Calculations on VAg4 [C2/m] with PET-OMat-S (machine-learned potential) yield a Debye temperature from elastic constants of 229.5 K.